Calculated properties

At the transition-state theory on r2SCAN+rVV10 level, the etch step (*O)2SiF2 + H2S(g) → (*O)SiF2(SH) + *OH (H2S breaking the Si-O back bond; once the site has reacted with 1 HF) on α-cristobalite SiO2(101) at a single-silanol coverage of 4.9 groups/nm² (periodic slab with a lateral area of 1.63 nm²) (remark: this method missed its lab check on barriers; a higher saddle may lie on the way) shows a log10 of the rate of crossing the barrier in s⁻¹ (from the gas at 1 Torr, per free site, 25 °C) of -19.6, a log10 of the rate of crossing the barrier in s⁻¹ (from the gas at 1 Torr, per free site, 250 °C) of -10.5, a log10 of the rate of crossing the barrier in s⁻¹ (from the gas at 1 Torr, per free site, 600 °C) of -5.5, a log10 of the rate constant of crossing the barrier in s⁻¹ (from the adsorbed state, 25 °C) of -16.9, a log10 of the rate constant of crossing the barrier in s⁻¹ (from the adsorbed state, 250 °C) of -4.8 and a log10 of the rate constant of crossing the barrier in s⁻¹ (from the adsorbed state, 600 °C) of 1.7.
According to transition-state theory on r2SCAN+rVV10, the etch step *Ti + *OH + HF(g) → *Ti-F + H2O(g) (HF turning OH into H2O) on TiN(111), with a full layer of O in the places of the next N, and H on one O in three (lateral cell area of 0.93 nm²) (remark: not checked against measurements) has a log10 of the rate of crossing the barrier in s⁻¹ (from the gas at 1 Torr, per free site, 250 °C) of -9.1, a log10 of the rate of crossing the barrier in s⁻¹ (from the gas at 1 Torr, per free site, 600 °C) of -4.3, a log10 of the rate constant of crossing the barrier in s⁻¹ (from the adsorbed state, 25 °C) of -19.0, a log10 of the rate constant of crossing the barrier in s⁻¹ (from the adsorbed state, 250 °C) of -5.4 and a log10 of the rate constant of crossing the barrier in s⁻¹ (from the adsorbed state, 600 °C) of 1.9.
At the transition-state theory on rev-vdW-DF2//r2SCAN+rVV10 level, the reaction GaCH3(g) + H* → GaH(CH3)* (insertion in a surface bond) at a surface Si atom on H-terminated Si(110) (periodic cell with a 1.25 nm² cross section) (remark: not checked against measurements) shows a log10 of the rate of crossing the barrier in s⁻¹ (from the gas at 1 Torr, per free site, 400 °C) of -0.1, a log10 of the rate of crossing the barrier in s⁻¹ (from the gas at 1 Torr, per free site, 600 °C) of 0.5, a log10 of the rate of crossing the barrier in s⁻¹ (from the gas at 1 Torr, per free site, 800 °C) of 0.9, a log10 of the rate of crossing the barrier in s⁻¹ (from the gas at 1 Torr, per free site, 1000 °C) of 1.2, a log10 of the rate constant of crossing the barrier in s⁻¹ (from the adsorbed state, 400 °C) of 7.8 and a log10 of the rate constant of crossing the barrier in s⁻¹ (from the adsorbed state, 600 °C) of 8.8.
At the transition-state theory on HSE06-D3(BJ)//r2SCAN+rVV10 with a ωB97M-V cluster correction level, the reaction SiHCl3(g) → SiHCl2* + Cl* (dissociative adsorption) at the two atoms of one dimer (bare Ge and bare Ge) on otherwise hydrogen-terminated Ge(001) 2x1 surface (2.56 nm² slab cell) (remark: r2SCAN+rVV10 missed its lab check on barriers) shows a log10 of the rate of crossing the barrier in s⁻¹ (from the gas at 1 Torr, per free site, 300 °C) of 0.6, a log10 of the rate of crossing the barrier in s⁻¹ (from the gas at 1 Torr, per free site, 400 °C) of 0.7, a log10 of the rate of crossing the barrier in s⁻¹ (from the gas at 1 Torr, per free site, 500 °C) of 0.8, a log10 of the rate constant of crossing the barrier in s⁻¹ (from the adsorbed state, 300 °C) of 7.6, a log10 of the rate constant of crossing the barrier in s⁻¹ (from the adsorbed state, 400 °C) of 8.2 and a log10 of the rate constant of crossing the barrier in s⁻¹ (from the adsorbed state, 500 °C) of 8.6.